DFT results

r²SCAN run on CrAu4 (I4/m) finished: net magnetization = 0.00 μB/atom
r2SCAN+rVV10 run on Cs2Nb3Tc3S6 (Pm, #6) finished: net magnetization = 0.00 μB/atom
r²SCAN run on Re2AsO6 (C2/c) finished: net magnetization = 0.00 μB/atom
r²SCAN run on ScCr6Ge6 (Amm2, #38) finished: net magnetization = 0.00 μB/atom
r²SCAN run on Co3Ni2Be4P (P4mm, #99) (remark: the magnetic order is undecided) finished: net magnetization = 0.01 μB/atom
HSE06 run on Ba5Hf4Zr2O17 (Cmmm, #65) finished: net magnetization = 0.00 μB/atom
HSE06 run on Ba2AuH3 (P-3m1, #164) finished: net magnetization = 0.00 μB/atom
r²SCAN run on Li2MnGeO4 (Pc, #7) finished: net magnetization = 0.00 μB/atom
GGA-PBE run on BeMnO3 (R-3c) finished: net magnetization = 0.00 μB/atom
GGA-PBE run on CuAlSeS (Pnma, #62) finished: net magnetization = 0.00 μB/atom
GGA-PBE run on Lu3O4I (R-3m) finished: net magnetization = 0.00 μB/atom
r2SCAN+rVV10 run on RbAgCuF5 (C2/c, #15) finished: net magnetization = 0.00 μB/atom